First-principles data

BaCoOSe (Cmcm) / PET-OMat-S (machine-learned potential) / minimum optical phonon frequency ω_min at the Γ point (imaginary modes negative) -30.02 1/cm
rhombohedral Ag₆SiMoO₈ (No. 146) / GGA-PBE / minimum optical phonon frequency ω_min at the Γ point (imaginary modes negative) 41.59 1/cm
tetragonal CsPbClBr₂ (No. 123) / PET-OMAD-S (machine-learned potential) / minimum optical phonon frequency ω_min at the Γ point (imaginary modes negative) -33.37 1/cm
2H-AgInO₂ / GGA-PBE / minimum optical phonon frequency ω_min at the Γ point (imaginary modes negative) 28.34 1/cm
trigonal ordered In₀.₅Al₀.₅Sb (No. 156), +3.6% [112̄0]/[0001] shear strain / PET-OMat-S (machine-learned potential) / minimum optical phonon frequency ω_min at the Γ point (imaginary modes negative) 35.20 1/cm
rhombohedral Zr₃Te₂S (No. 155), (0001)-plane biaxial strain: -0.8% / BLYP / minimum optical phonon frequency ω_min at the Γ point (imaginary modes negative) 105.9 1/cm
trigonal GeSi₂ (No. 164), (0001)-plane biaxial strain: +2.4% / MACE-MPA-0 (machine-learned potential) / minimum optical phonon frequency ω_min at the Γ point (imaginary modes negative) 80.41 1/cm
trigonal WVN₂ (No. 164) / SevenNet-0 (machine-learned potential) / minimum optical phonon frequency ω_min at the Γ point (imaginary modes negative) 25.00 1/cm
NaLiIn2Se4 (C2221) / GGA-PBEsol / minimum optical phonon frequency ω_min at the Γ point (imaginary modes negative) 14.61 1/cm
rhombohedral ordered In₀.₅Sc₀.₅N (No. 160) / WC / minimum optical phonon frequency ω_min at the Γ point (imaginary modes negative) 103.7 1/cm
hexagonal NiP (No. 194) / AM05 / minimum optical phonon frequency ω_min at the Γ point (imaginary modes negative) 111.7 1/cm
monoclinic GeSi₅ (No. 10), 1 GPa / GGA-PBEsol / minimum optical phonon frequency ω_min at the Γ point (imaginary modes negative) 76.77 1/cm
cubic Ga₃Te₄ (No. 227) / GGA-PBEsol / minimum optical phonon frequency ω_min at the Γ point (imaginary modes negative) 14.65 1/cm
orthorhombic ZrVSi₄ (No. 22) / PET-OMat-S (machine-learned potential) / minimum optical phonon frequency ω_min at the Γ point (imaginary modes negative) 151.5 1/cm
B3Al2As5 (C2) / GGA-PBE / minimum optical phonon frequency ω_min at the Γ point (imaginary modes negative) 135.2 1/cm / direction-averaged optical dielectric constant 11.10 / isotropically averaged refractive index n(λ → ∞) 3.332
Ge2Si (I-4m2) / PET-MAD-S 1.6 (machine-learned potential) / minimum optical phonon frequency ω_min at the Γ point (imaginary modes negative) 85.47 1/cm